Computed values

Calculations on OsAl (space group Pm-3m) (0.2 atomic percent excess aluminum) with RPBE + dilute-defect thermodynamics (remark: the same calculation in r2SCAN missed its lab check on diffusion in compounds; a lower path may exist; uses lower magnetic states in which it wasn't relaxed) yield an effective activation energy at 300 °C of diffusion by the Os antisite-vacancy pair, formation plus migration of 6.58 eV, an effective activation energy at 300 °C of diffusion by the divacancy, formation plus migration of 5.49 eV and an effective activation energy at 300 °C of diffusion by the Al interstitial, formation plus migration of 5.30 eV.